DFT results

HSE run on CuGaAl2 (space group Cmcm, orthorhombic) finished: electronic DOS in a window of about ±0.2 eV centered on the Fermi energy = 0.325 states/eV per atom
GGA-PBEsol run on NiInSn (space group Ima2, orthorhombic), with the lattice vectors of AgInSn finished: electronic DOS in a window of about ±0.2 eV centered on the Fermi energy = 0.681 states/eV per atom
HSE run on GaMoO4F (space group P4/nmm, tetragonal), external pressure of 12 GPa finished: a-axis lattice constant = 6.617 Å, c = 3.827 Å, mass per unit volume = 4.928 g cm⁻³, average distance from each atom to its closest neighbor = 1.779 Å, minimum first-shell distance around Mo = 1.735 Å, distance from Mo to its farthest first-shell neighbor = 1.735 Å
r²SCAN+rVV10 run on Ba5Sb2P2 (space group Cc) finished: E_form = -1.27 eV atom⁻¹
GFN1-xTB (tight binding) run on SnGe (space group P3m1), +0.75% biaxial strain in the (11-20) plane (remark: without LO-TO splitting) finished: highest Γ-point phonon frequency = 261 1/cm
GFN1-xTB (tight binding) run on InGa2AlP4 (space group Pm, monoclinic) finished: mean atomic volume = 22.9 Å^3/atom
LDA run on rhombohedral KNbO3 (space group R3m), +3% uniaxial strain along [11-20] finished: calculated band gap Eg = 1.92 eV
MS1 run on HfTi2C3 (space group P3m1, trigonal) finished: E_form = -0.63 eV atom⁻¹
r²SCAN run on Ca5B3O9F (space group Cm), -1.5% uniaxial strain along [010] (remark: without LO-TO splitting) finished: highest Γ-point phonon frequency = 1349 1/cm
GGA-PBEsol run on BaAg2SiSe4 (space group I222, orthorhombic) (remark: doubtful: the gap is so narrow that the bands may be inverted) finished: directionally averaged hole effective mass (harmonic mean) = 0.301 m0
GGA-PBEsol run on La2PdCu3 (space group Pmm2) finished: electronic DOS in a window of about ±0.2 eV centered on the Fermi energy = 0.658 states/eV per atom, shear modulus (VRH average) = 17.46 GPa, VRH-averaged elastic modulus E = 48.85 GPa, direction-averaged Drude plasma frequency = 4.467 eV, ⟨ρλ⟩ (orientational average) = 12.29 10⁻¹⁶ Ω m², Poisson's ratio (Hill) = 0.399
MACE-MPA-0+D3(BJ) (machine-learned potential) run on LiC2N3 (space group Cmcm) (remark: without LO-TO splitting) finished: highest Γ-point phonon frequency = 2272 1/cm